First-principles data

| formula | space group | method | ρ × λ (directional average) [10⁻¹⁶ Ω m²] | basal-plane ρλ [10⁻¹⁶ Ω m²] | ρ_0 × λ (∥ c) [10⁻¹⁶ Ω m²] | isotropic Poisson ratio (VRH) | polycrystalline longitudinal sound velocity [km s⁻¹] | transverse wave speed c_T in a polycrystalline solid [km s⁻¹] |
|---|---|---|---|---|---|---|---|---|
| tetragonal WRu2Co | P4/mmm | DFT (PBEsol) | 7.210 | 6.867 | 8.010 | 0.275 | 6.296 | 3.506 |